| Compound | Symmetry | System | Functional | Remark | Result |
|---|---|---|---|---|---|
| (110) MoNiO4 surface | #63 | thickness t = 4.7 Å | optB88-vdW | - | electron affinity 6.48 eV |
| Ge3Sb2Se3Te3 | P1 | neutral Te vacancy (next to 6 Sb), 33-atom cell | DFT-PBEsol | doubtful: the average over energy may be far from the value at the Fermi level itself, and can even change the other way | average DOS within approximately ±0.4 eV of the Fermi level 0.225 states/eV per atom |
| SnPd5Si | #123 | neutral silicon monovacancy, 28 atoms/cell | DFT (r2SCAN) | - | mean radial displacement of the defect's first coordination shell (positive outward) -0.022 Å; maximum change in position of a host atom 0.022 Å |
| ZrTi2HfO8 | #82 | - | revTPSS | doubtful: it includes the strain energy of another functional's geometry | ΔE_mix vs. I-42m Hf3ZrO8 and I-42m Ti3ZrO8 -47.77 meV per atom |